crystal & system & method & remark & result \\
\hline
OH-terminated amorphous SiO2 (4.1 OH nm⁻²) & Si atom (in SiH2; bonded to 2 H, and to O and Si of the surface) of reacted SiH2 (inserted into a surface Si-O bond), coverage 0.69 per nm² & PBEsol ΔSCF on r2SCAN+rVV10 geometries & not checked against measurements; one small patch, and a learned potential made the glass; the surface is metastable, as it has a lower form; other products may be lower & core-level Si 2p3/2 binding-energy shift (relative to Si bonded to 2 H in gaseous SiH2) -1.42 eV \\
clean (110) surface of RuAl & Si atom (in SiH; bonded to H, and to 2 Ru of the surface) of reacted SiH2I2 (split into SiH (on Ru), H (on Ru), I (on Ru) and I (on Al and Ru)), coverage 1.00 per nm² & RPBE ΔSCF on r2SCAN+rVV10 geometries & not checked against measurements; other products may be lower & core-level Si 2p3/2 binding-energy shift (relative to Si bonded to 2 H and 2 I in gaseous SiH2I2, after adding the adsorbate-free surface's work function) -3.92 eV \\
bare (111)-oriented copper surface & Si atom (in CH3Cl2Si; bonded to C and 2 Cl, and to Cu of the surface) of reacted SiMeCl3 (split into CH3Cl2Si (on Cu) and Cl (on Cu)), coverage 1.14 per nm² & r2SCAN ΔSCF on r2SCAN+rVV10 geometries & not checked against measurements; other products may be lower & core-level Si 2p3/2 binding-energy shift (relative to Si bonded to C and 3 Cl in gaseous SiMeCl3, after adding the adsorbate-free surface's work function) -3.43 eV; initial-state part of the Si 2p3/2 shift (relative to Si bonded to C and 3 Cl in gaseous SiMeCl3, after adding the adsorbate-free surface's work function) -0.61 eV; final-state (screening) part of the Si 2p3/2 shift (relative to Si bonded to C and 3 Cl in gaseous SiMeCl3, after adding the adsorbate-free surface's work function) -2.82 eV \\
bare (0001)-oriented ruthenium surface & Si atom (in SiH; bonded to H, and to 3 Ru of the surface) of reacted SiH4 (split into SiH (on Ru) and 3 × H (on Ru)), coverage 0.99 per nm² & RPBE ΔSCF on r2SCAN+rVV10 geometries & not checked against measurements; other products may be lower & core-level Si 2p3/2 binding-energy shift (relative to Si bonded to 4 H in gaseous SiH4, after adding the adsorbate-free surface's work function) -2.99 eV \\
bare NiSi(010), in the setting Pnma, whose b is the shortest axis & Si atom (in SiH2; bonded to 2 H, and to 2 Ni of the surface; one of 2 alike) of reacted Si2H6 (split into H4Si2 (on Ni) and 2 × H (on Si)), coverage 0.89 per nm² & r2SCAN ΔSCF on r2SCAN+rVV10 geometries & not checked against measurements; the thin slab distorts; the surface is metastable, as it has a lower form; other products may be lower & core-level Si 2p3/2 binding-energy shift (relative to Si bonded to 3 H and Si in gaseous Si2H6, after adding the adsorbate-free surface's work function) -2.70 eV; initial-state part of the Si 2p3/2 shift (relative to Si bonded to 3 H and Si in gaseous Si2H6, after adding the adsorbate-free surface's work function) 0.57 eV; final-state (screening) part of the Si 2p3/2 shift (relative to Si bonded to 3 H and Si in gaseous Si2H6, after adding the adsorbate-free surface's work function) -3.27 eV \\
bare (110)-oriented molybdenum surface & Si atom (in SiH3; bonded to 3 H, and to 3 Mo of the surface) of the adsorbed product of the step SiH3(NiPr2) → SiH3* + NiPr2*, coverage 0.89 per nm² & r2SCAN ΔSCF on r2SCAN+rVV10 geometries & not checked against measurements; the product may have lower forms & core-level Si 2p3/2 binding-energy shift (relative to Si bonded to 3 H and N in gaseous SiH3(NiPr2), after adding the adsorbate-free surface's work function) -2.07 eV; initial-state part of the Si 2p3/2 shift (relative to Si bonded to 3 H and N in gaseous SiH3(NiPr2), after adding the adsorbate-free surface's work function) 1.26 eV; final-state (screening) part of the Si 2p3/2 shift (relative to Si bonded to 3 H and N in gaseous SiH3(NiPr2), after adding the adsorbate-free surface's work function) -3.33 eV \\
(OH + H)/Si0.5Ge0.5(100) (Si–OH and Ge–H on each dimer, alternate sides of the row) & Si atom (in C3H9Si; bonded to 3 C, and to O of the surface) of the adsorbed product of the step O-H* + SiMe3(NMe2) → O-SiMe3* + HNMe2, coverage 0.82 per nm² & r2SCAN ΔSCF on r2SCAN+rVV10 geometries & not checked against measurements; one random arrangement of the alloy; the product may have lower forms & core-level Si 2p3/2 binding-energy shift (relative to Si bonded to N and 3 C in gaseous SiMe3(NMe2)) -0.34 eV; initial-state part of the Si 2p3/2 shift (relative to Si bonded to N and 3 C in gaseous SiMe3(NMe2)) 0.90 eV; final-state (screening) part of the Si 2p3/2 shift (relative to Si bonded to N and 3 C in gaseous SiMe3(NMe2)) -1.24 eV \\
bare, unpassivated (-111) surface of the monoclinic polymorph of HfO2 & Si atom (in SiH3; bonded to 3 H, and to O of the surface) of reacted trisilylamine (split into SiH3 (on O) and H6NSi2 (on Hf)), coverage 0.76 per nm² & PBEsol ΔSCF on r2SCAN+rVV10 geometries & not checked against measurements; other products may be lower & core-level Si 2p3/2 binding-energy shift (relative to Si bonded to 3 H and N in gaseous SiH3(NSi2H6)) -0.55 eV \\
Ge(100)-(2×1) with every dimer capped by one OH and one H, the OH groups aligned on one side of the row & Si atom (in C3H9Si; bonded to 3 C, and to O of the surface) of reacted SiMe3Cl (split into C3H9Si (on O) and Cl (with no bond to the surface)), coverage 0.78 per nm² & PBEsol ΔSCF on r2SCAN+rVV10 geometries & not checked against measurements; other products may be lower & core-level Si 2p3/2 binding-energy shift (relative to Si bonded to 3 C and Cl in gaseous SiMe3Cl) -1.10 eV \\
adsorbate-free Si(100) with buckled Si-Si dimers in a p(2×2) arrangement & Si atom (in I2Si; bonded to 2 I, and to Si of the surface) of reacted SiI4 (split into I2Si (on Si) and 2 × I (on Si)), coverage 0.85 per nm² & PBEsol ΔSCF on r2SCAN+rVV10 geometries & not checked against measurements; other products may be lower & core-level Si 2p3/2 binding-energy shift (relative to Si bonded to 4 I in gaseous SiI4) -2.98 eV \\
bare, unpassivated (-111) surface of the monoclinic polymorph of ZrO2 & Si atom (bonded to 2 N and 2 C) of intact adsorbed SiMe2(NMe2)2, coverage 0.75 per nm² & PBEsol ΔSCF on r2SCAN+rVV10 geometries & not checked against measurements & core-level Si 2p3/2 binding-energy shift (relative to Si bonded to 2 N and 2 C in gaseous SiMe2(NMe2)2) 0.80 eV \\
bare α-Al2O3(0001) & Si atom (bonded to N and 3 C; one of 2 alike) of intact adsorbed SiMe3(NHSiMe3), coverage 0.73 per nm² & PBEsol ΔSCF on r2SCAN+rVV10 geometries & not checked against measurements & core-level Si 2p3/2 binding-energy shift (relative to Si bonded to N and 3 C in gaseous SiMe3(NHSiMe3)) 0.35 eV \\
bare TiSi2 (001) substrate (C54 phase) & Si atom (bonded to 3 H and N, and to Si and Ti of the surface) of intact adsorbed trisilylamine, coverage 0.64 per nm² & PBEsol ΔSCF on r2SCAN+rVV10 geometries & not checked against measurements; the thin slab distorts; the surface is metastable, as it has a lower form; at best metastable, as a reacted form is lower; a bond of the surface opens & core-level Si 2p3/2 binding-energy shift (relative to Si bonded to 3 H and N in gaseous SiH3(NSi2H6), after adding the adsorbate-free surface's work function) -2.68 eV \\
(0001)-oriented β-Si3N4 with surface concentrations of 6.0 × 10¹⁴ NH2/cm² and 6.0 × 10¹⁴ NH/cm² & Si atom (in Cl5Si2; bonded to 2 Cl and Si, and to N of the surface) of the adsorbed product of the step N-H* + Si2Cl6 → N-Si(SiCl3)Cl2* + HCl (SiCl3 = trichlorosilyl), coverage 0.67 per nm² & PBEsol ΔSCF on r2SCAN+rVV10 geometries & not checked against measurements; the product may have lower forms & core-level Si 2p3/2 binding-energy shift (relative to Si bonded to 3 Cl and Si in gaseous Si2Cl6) -2.59 eV \\
bare (111)-oriented iridium surface & Si atom (in SiH; bonded to H, and to 3 Ir of the surface) of the adsorbed product of the step SiH2Cl* → SiH2* + Cl* (earlier: SiH2Cl2 dissociates at its bond to Cl), coverage 0.98 per nm² & PBEsol ΔSCF on r2SCAN+rVV10 geometries & not checked against measurements; one H had left the Si atom beforehand, which the equation doesn't show; the product may have lower forms & core-level Si 2p3/2 binding-energy shift (relative to Si bonded to 2 H and 2 Cl in gaseous SiH2Cl2, after adding the adsorbate-free surface's work function) -3.46 eV \\
OH-terminated amorphous InGaZnO4 (6.9 OH nm⁻²) & Si atom (in Cl2HSi; bonded to H and 2 Cl, and to O of the surface) of reacted SiHCl3 (split into Cl2HSi (on O) and Cl (on Ga)), coverage 0.86 per nm² & HSE06 ΔSCF on r2SCAN+rVV10 geometries & not checked against measurements; one small patch, and a learned potential made the glass; the surface is metastable, as it has a lower form; other products may be lower & core-level Si 2p3/2 binding-energy shift (relative to Si bonded to H and 3 Cl in gaseous SiHCl3) -1.58 eV \\
clean (110) surface of GaAs & Si atom (in Cl3Si; bonded to 3 Cl, and to As of the surface) of reacted SiCl4 (split into Cl3Si (on As) and Cl (on Ga)), coverage 0.74 per nm² & HSE06 ΔSCF on r2SCAN+rVV10 geometries & not checked against measurements; other products may be lower & core-level Si 2p3/2 binding-energy shift (relative to Si bonded to 4 Cl in gaseous SiCl4) -2.38 eV \\
bare Co(0001) & Si atom (in C6H15NSi; bonded to H and N, and to 3 Co of the surface) of reacted SiH3(NiPr2) (split into C6H15NSi (on Co) and 2 × H (on Co)), coverage 1.19 per nm² & RPBE ΔSCF on r2SCAN+rVV10 geometries & not checked against measurements; other products may be lower & core-level Si 2p3/2 binding-energy shift (relative to Si bonded to 3 H and N in gaseous SiH3(NiPr2), after adding the adsorbate-free surface's work function) -1.81 eV \\
clean (100) surface of TiN & Si atom (in ClH2Si; bonded to 2 H and Cl, and to Ti of the surface) of reacted SiH2Cl2 (split into ClH2Si (on Ti) and Cl (on Ti)), coverage 0.86 per nm² & PBEsol ΔSCF on r2SCAN+rVV10 geometries & not checked against measurements; other products may be lower & core-level Si 2p3/2 binding-energy shift (relative to Si bonded to 2 H and 2 Cl in gaseous SiH2Cl2, after adding the adsorbate-free surface's work function) -5.67 eV \\
bare NiAl(110) & Si atom (bonded to 4 I) of intact adsorbed SiI4, coverage 1.08 per nm² & RPBE ΔSCF on r2SCAN+rVV10 geometries & not checked against measurements; at best metastable, as a reacted form is lower; a charge-transfer final state, so the main line may lie higher & core-level Si 2p3/2 binding-energy shift (relative to Si bonded to 4 I in gaseous SiI4, after adding the adsorbate-free surface's work function) -2.74 eV \\
hydroxylated w-ZnO(0001) with a bridging OH coverage of 5.6 nm⁻² & Si atom (in ClH2Si; bonded to 2 H and Cl, and to O of the surface) of the adsorbed product of the step O-H* + SiH2Cl2 → O-SiH2Cl* + HCl, coverage 0.92 per nm² & r2SCAN ΔSCF on r2SCAN+rVV10 geometries & not checked against measurements; the slab has an unscreened polarization field; the product may have lower forms & core-level Si 2p3/2 binding-energy shift (relative to Si bonded to 2 H and 2 Cl in gaseous SiH2Cl2) -3.42 eV; initial-state part of the Si 2p3/2 shift (relative to Si bonded to 2 H and 2 Cl in gaseous SiH2Cl2) -2.16 eV; final-state (screening) part of the Si 2p3/2 shift (relative to Si bonded to 2 H and 2 Cl in gaseous SiH2Cl2) -1.26 eV \\